First-principles data

HSE06 hybrid DFT gives Sr3Y2Ge3O12 in Ia-3d, no. 230 a theoretical band gap of 5.05 eV. r2SCAN meta-GGA gives Mg4Ga2N in I4_1/amd, no. 141 a Fermi-level DOS projected onto Ga 4s orbitals (per eV per Ga atom) of 0.020, a Fermi-level DOS projected onto Ga 4p orbitals (per eV per Ga atom) of 0.27 and a Fermi-level DOS projected onto N 2p orbitals (per eV per N atom) of 0.052.